First-principles data

* Gd$_3$ONSe$_2$ [C2/m], (2 0 -1) surface plane, top layer O, then Gd: r2SCAN surface formation energy 0.56 J/m^2
* Zr$_8$CN$_2$ [C2/m], (1 0 0) surface plane, top layer Zr, then Zr$_3$N: r2SCAN surface formation energy 1.68 J/m^2
* Pd$_3$MgCa$_3$ [Cmcm], (1 0 0) surface plane, top layer Pd3MgCa3, then Pd3MgCa3: r2SCAN surface formation energy 0.97 J/m^2
* BaVO2(PO4) [P21/c], (010) surface, ending in O over Ba: r2SCAN surface formation energy 0.57 J/m^2
* NbZr$_5$C$_5$ [C2/m], (0 1 0) surface plane, top layer NbZr5C5, then NbZr5C5: r2SCAN surface formation energy 1.58 J/m^2
* MgCaSi [Pnma], (0 0 1) surface plane, top layer Ca, then Si: r2SCAN surface formation energy 0.94 J/m^2
* VAgP$_2$S$_6$ [P2/c], (1 0 0) surface plane, top layer S, then 2 S: r2SCAN+rVV10 surface formation energy 0.14 J/m^2
* Dy$_5$S$_7$ [C2/m], (0 1 0) surface plane, top layer Dy$_5$S$_7$, then Dy$_5$S$_7$: r2SCAN surface formation energy 1.18 J/m^2
* GdCsSiS$_4$ [P2$_1$2$_1$2$_1$], (0 0 1) surface plane, top layer Cs, then S: r2SCAN+rVV10 surface formation energy 0.26 J/m^2
* AlSiSe3 [P-31m], (10-13) surface, ending in Se over Se, half a plane of Si, Se, Al, Se and Se: r2SCAN+rVV10 surface formation energy 0.30 J/m^2
* KMnF$_4$·H$_2$O [C2/c], (1 1 -1) surface plane, top layer H, then K: r2SCAN+U surface formation energy 0.24 J/m^2
* chalcopyrite GaSb$_{0.5}$As$_{0.5}$, (1 1 0) surface plane, top layer Ga, then SbAs: r2SCAN+rVV10 surface formation energy 0.76 J/m^2
* AlPtHf [P-62m], (10-10) surface plane, top layer Hf, then Pt: r2SCAN surface formation energy 2.17 J/m^2
* palmierite-type Nb$_2$Ba$_3$O$_8$ [R-3m], (10-11) surface plane, top layer half a plane of Ba, then Ba and O: r2SCAN surface formation energy 0.60 J/m^2
* GdCuO2 [R-3m], (01-12) surface, ending in O over GdCu: r2SCAN surface formation energy 0.74 J/m^2
* InCuTeS [I2$_1$2$_1$2$_1$], (0 1 1) surface plane, top layer half a plane of S, then Cu: r2SCAN+rVV10 surface formation energy 0.58 J/m^2
* PtFe$_4$W [F-43m], (1 1 0) surface plane, top layer half a plane of Fe, then WFe$_2$Pt: r2SCAN surface formation energy 2.54 J/m^2
* PdNiAs [P-62m], (10-10) surface plane, top layer Pd, then As: r2SCAN surface formation energy 1.05 J/m^2
* SrFe$_3$P$_4$O$_{14}$ [P2$_1$/c], (1 0 0) surface plane, top layer O (out of PO), then half a plane of Sr, P (out of PO) and O: r2SCAN+U surface formation energy 0.80 J/m^2
* GaPtBa [P2$_1$3], (1 0 0) surface plane, top layer Pt, then BaGa: r2SCAN surface formation energy 0.79 J/m^2
* Mn$_6$N [C2/m], (0 0 1) surface plane, top layer half a plane of N, then 3 Mn: r2SCAN surface formation energy 1.74 J/m^2
* Pr2Ti2O5S2 [I4/mmm], (107) surface, ending in S over PrO, Ti, S, O, O, O, PrO and Ti: r2SCAN surface formation energy 0.88 J/m^2
* GaLa$_3$O [Pm-3m], (1 1 0) surface plane, top layer half a plane of La, then LaGaO: r2SCAN+rVV10 surface formation energy 1.15 J/m^2
* FeBiO [P2/c], (0 0 1) surface plane, top layer O, then Fe: r2SCAN+rVV10 surface formation energy 0.64 J/m^2